## LaPbAlZrO6 (F-43m)
PBE results
volume per atom: 13 Å³ per atom

## ordered Ta0.5Nb0.5O2 (P21/c, monoclinic)
LAK results
volume per atom: 12 Å³ per atom